{"compound": "GeSi₅C₅Sn", "space_group": "Pm, #6", "system": "Bi_Sn, 1/4 substitution", "method": "GGA-PBEsol", "N(E) within ~0.4 eV of EF [states/eV per atom]": 0.127}